First-principles data

When BeLiP (P4/nmm, No. 129) (-0.75% uniaxial strain along [001]) is calculated with DFT-PBEsol (remark: without LO-TO splitting), the highest-frequency Γ mode without LO–TO splitting is 628 1/cm.
When Pd2V (Immm, No. 71) (-2.4% uniaxial strain along [001], other dimensions held) is calculated with DFT-r2SCAN, the mean distance to the closest neighbouring atom is 2.650 angstrom, the minimum first-shell coordination distance d_min of V is 2.672 angstrom and the longest V bond length in the first coordination shell is 2.722 angstrom.